Computed values

r²SCAN run on GaNiTa4 in I422 finished: formation enthalpy = -0.3 eV per atom
r2SCAN+rVV10 run on As4O3Sr10 in I4/mmm finished: formation enthalpy = -1.8 eV per atom
r2SCAN+rVV10 run on RuS3Cl8 in P-1 finished: formation enthalpy = -0.5 eV per atom
r2SCAN+rVV10 run on CdI4Pb in C2/m finished: formation enthalpy = -0.7 eV per atom
r²SCAN run on Pd5Ag5Au2 in C2/m finished: formation enthalpy = -0.1 eV per atom
r²SCAN run on CaCu2HgO6Ra2 in P4/mmm finished: formation enthalpy = -1.8 eV per atom
r2SCAN+rVV10 run on BiCs2Mg2P in P4mm finished: formation enthalpy = -0.7 eV per atom
r²SCAN run on Cu2Ga4NiY in R-3m finished: formation enthalpy = -0.4 eV per atom